4H-silicon carbide, F in an interstitial position adjacent to a Si vacancy defect, on the hexagonal site of Si, net spin 0 μB at charge +1 and 1 μB at charge 0 | HISS + one-dimensional multiphonon theory with HSE06 coupling (remark: the same atoms are lower as another defect; the spin is unsure; such values missed their lab check badly, and real capture can be far faster) | direct multiphonon-emission cross section for valence-band hole capture at room temperature, q = 0: 1.8e-14 cm²
zinc-blende ZnS, Zn vacancy defect, net spin 1 μB at charge +1 and 0 μB at charge 0 | r2SCAN + one-dimensional multiphonon theory with HSE06 coupling (remark: the spin is unsure; one charge would lose its carrier to a band; such values missed their lab check badly, and real capture can be far faster) | direct multiphonon-emission cross section for valence-band hole capture at room temperature, q = 0: 9.8e-16 cm²
HfZrO4 in Pc, interstitial N, net spin 1 μB at charge 0 and 0 μB at charge -1 | HISS + one-dimensional multiphonon theory with HSE06 coupling (remark: one vibration describes it poorly; the host also self-traps holes; other routes probably dominate; depends on where the coupling is taken; such values missed their lab check badly, and real capture can be far faster) | direct multiphonon-emission cross section for valence-band hole capture at room temperature, q = -1: 9.5e-18 cm²
silicon, Ga substitutional adjacent to a B substitutional, net spin 1 μB at charge -1 and 0 μB at charge -2 | HISS + one-dimensional multiphonon theory with HSE06 coupling (remark: the pair isn't bound at some charges; other routes probably dominate; such values missed their lab check badly, and real capture can be far faster) | direct non-radiative multiphonon capture cross-section for electrons at room temperature, defect initially in charge state -1: 3.5e-19 cm²
gallium nitride, Ca-for-Ga substitution adjacent to a Be-for-Ga substitution, net spin 1 μB at charge +1 and 0 μB at charge 0 | DD-r2SCAN + one-dimensional multiphonon theory with HSE06 coupling (remark: other routes probably dominate; such values missed their lab check badly, and real capture can be far faster) | direct non-radiative multiphonon capture cross-section for electrons at room temperature, defect initially in charge state +1: 2.8e-22 cm²
beta-silicon nitride, N vacancy defect adjacent to a Ti-for-Si substitution, on the N site with 3 Si neighbours at a mean 1.73 Å, net spin 1 μB at charge 0 and 0 μB at charge -1 | HSE06 + one-dimensional multiphonon theory (remark: other routes probably dominate; depends on where the coupling is taken; such values missed their lab check badly, and real capture can be far faster) | direct multiphonon-emission cross section for valence-band hole capture at room temperature, q = -1: 6.4e-22 cm² | direct multiphonon-emission cross section for valence-band hole capture at 150 K, q = -1: 4.3e-22 cm² | direct multiphonon-emission cross section for valence-band hole capture at 450 K, q = -1: 1.9e-21 cm² | hole capture coefficient C_p at room temperature by direct multiphonon capture, initial charge state -1: 7.4e-15 cm³/s | activation energy of the hole capture cross section near 300 K for charge state -1: 0.05 eV
cassiterite (tin dioxide), N-for-O substitution, net spin 2 μB at charge +3 and 1 μB at charge +2 | HSE06 + one-dimensional multiphonon theory (remark: it has rearranged away from the named sites; one charge is never the lowest (negative U); the repulsion is overstated; such values missed their lab check badly, and real capture can be far faster) | direct multiphonon-emission cross section for valence-band hole capture at room temperature, q = +2: 2.6e-22 cm² | direct multiphonon-emission cross section for valence-band hole capture at 150 K, q = +2: 1.3e-24 cm² | direct multiphonon-emission cross section for valence-band hole capture at 450 K, q = +2: 3.3e-21 cm² | hole capture coefficient C_p at room temperature by direct multiphonon capture, initial charge state +2: 2.5e-15 cm³/s | activation energy of the hole capture cross section near 300 K for charge state +2: 0.18 eV
boron nitride in F-43m, Ti-for-B substitution, net spin 1 μB at charge 0 and 2 μB at charge -1 | DD-r2SCAN + one-dimensional multiphonon theory with HSE06 coupling (remark: such values missed their lab check badly, and real capture can be far faster) | direct non-radiative multiphonon capture cross-section for electrons at room temperature, defect initially in charge state 0: 4.6e-18 cm²
IGZO in P2/m, Zn-on-Ga antisite defect adjacent to a Mg-for-Zn substitution, with its cations ordered, net spin 1 μB at charge 0 and 0 μB at charge -1 | HSE06 + one-dimensional multiphonon theory (remark: other routes probably dominate; such values missed their lab check badly, and real capture can be far faster) | direct non-radiative multiphonon capture cross-section for electrons at room temperature, defect initially in charge state 0: 1.8e-21 cm² | direct non-radiative multiphonon capture cross-section for electrons at 150 K, defect initially in charge state 0: 1.2e-22 cm² | direct non-radiative multiphonon capture cross-section for electrons at 450 K, defect initially in charge state 0: 1.3e-20 cm² | electron trapping coefficient at room temperature via direct multiphonon emission, trap charge state 0 prior to capture: 4.3e-14 cm³/s | thermal activation energy of σ_n near 300 K, electron capture at q = 0: 0.12 eV
cadmium telluride, Tc-for-Cd substitution, net spin 4 μB at charge +1 and 5 μB at charge 0 | r2SCAN + one-dimensional multiphonon theory with HSE06 coupling (remark: the spin is unsure; from an extrapolated curve; near or past the s-wave limit, so it only shows fast capture; such values missed their lab check badly, and real capture can be far faster) | direct multiphonon-emission cross section for valence-band hole capture at room temperature, q = 0: 7.4e-14 cm²
monoclinic HfO2 in P21/c, Sc on Hf's site next to interstitial Cu, net spin 0 μB at charge +2 and 1 μB at charge +1 | HISS + one-dimensional multiphonon theory with HSE06 coupling (remark: the host also self-traps holes; such values missed their lab check badly, and real capture can be far faster) | direct multiphonon-emission cross section for valence-band hole capture at room temperature, q = +1: 2.3e-17 cm²
alpha-quartz silica, H in an interstitial position adjacent to a Sn-for-Si substitution, net spin 1 μB at charge 0 and 0 μB at charge -1 | r2SCAN + one-dimensional multiphonon theory with HSE06 coupling (remark: it has rearranged away from the named sites; the carrier changes its orbital on the way; depends on where the coupling is taken; such values missed their lab check badly, and real capture can be far faster) | direct non-radiative multiphonon capture cross-section for electrons at room temperature, defect initially in charge state 0: 9.2e-20 cm²
cubic yttrium oxide, Bi-for-Y substitution, on the Y site with 6 O neighbours at a mean 2.28 Å, net spin 1 μB at charge -3 and 0 μB at charge -4 | HISS + one-dimensional multiphonon theory with HSE06 coupling (remark: one charge is never the lowest (negative U); it has rearranged away from the named sites; the same atoms are lower as another defect; the repulsion is overstated; such values missed their lab check badly, and real capture can be far faster) | direct non-radiative multiphonon capture cross-section for electrons at room temperature, defect initially in charge state -3: 1.2e-23 cm²
aluminum nitride, Mn-for-Al substitution, net spin 4 μB at charge 0 and 5 μB at charge -1 | HSE06 + one-dimensional multiphonon theory (remark: from an extrapolated curve; other routes probably dominate; such values missed their lab check badly, and real capture can be far faster) | direct multiphonon-emission cross section for valence-band hole capture at room temperature, q = -1: 3.4e-18 cm² | direct multiphonon-emission cross section for valence-band hole capture at 150 K, q = -1: 3.1e-18 cm² | direct multiphonon-emission cross section for valence-band hole capture at 450 K, q = -1: 7.5e-18 cm² | hole capture coefficient C_p at room temperature by direct multiphonon capture, initial charge state -1: 3.1e-11 cm³/s | activation energy of the hole capture cross section near 300 K for charge state -1: 0.03 eV
zircon-type hafnium silicate, Sn-for-Hf substitution, net spin 1 μB at charge -1 and 0 μB at charge -2 | HSE06 + one-dimensional multiphonon theory (remark: one charge is never the lowest (negative U); the repulsion is overstated; such values missed their lab check badly, and real capture can be far faster) | direct non-radiative multiphonon capture cross-section for electrons at room temperature, defect initially in charge state -1: 2.6e-21 cm² | direct non-radiative multiphonon capture cross-section for electrons at 150 K, defect initially in charge state -1: 8.5e-23 cm² | direct non-radiative multiphonon capture cross-section for electrons at 450 K, defect initially in charge state -1: 1.8e-20 cm² | electron trapping coefficient at room temperature via direct multiphonon emission, trap charge state -1 prior to capture: 1.2e-14 cm³/s | thermal activation energy of σ_n near 300 K, electron capture at q = -1: 0.13 eV
germanium, S substitutional adjacent to a B substitutional, net spin 0 μB at charge +1 and 1 μB at charge 0 | HSE06 + one-dimensional multiphonon theory (remark: such values missed their lab check badly, and real capture can be far faster) | direct multiphonon-emission cross section for valence-band hole capture at room temperature, q = 0: 3.8e-15 cm² | direct multiphonon-emission cross section for valence-band hole capture at 150 K, q = 0: 3.6e-15 cm² | direct multiphonon-emission cross section for valence-band hole capture at 450 K, q = 0: 3.3e-15 cm² | hole capture coefficient C_p at room temperature by direct multiphonon capture, initial charge state 0: 7.2e-08 cm³/s | activation energy of the hole capture cross section near 300 K for charge state 0: -0.01 eV